Crystal  System  Method  Remark  Average ECN of Be  Average bond length d$_{avg}$ at the Be site [angstrom]  Average q$_{Bader}$(Be) [e]  Shortest Be–vacancy distance d(Be–V_O) [angstrom]  Average change in the vectors between bonded atoms far from any dopant [angstrom]
freestanding (001)-oriented Hf$_{0.5}$Zr$_{0.5}$O$_2$ thin film 6 cation layers thick, cut from the ferroelectric orthorhombic Pca2_1 phase  polar axis c, Hf and Zr in alternate planes, 1×2 cell, with 2 × (OH⁻ added on the positive face and H⁺ added on the negative face), doped with 1 Be for Hf and 1 O vacancy per 53 Å² cell, dopants in the middle layers  r2SCAN+rVV10  not checked against measurements; the doped film is only metastable  3.3  1.609  1.74  5.64  0.11